Computed values

Crystal, Case, Theory, Remark, "on-site magnetic moment of C in the +1 charge state, integrated over the PAW sphere [μB]", "on-site magnetic moment of C in the 0 charge state, integrated over the PAW sphere [μB]"
zircon-type hafnium silicate, point defect C(O), r2SCAN meta-GGA, the spin is unsure; this charge state isn't settled, 0.44, 0.78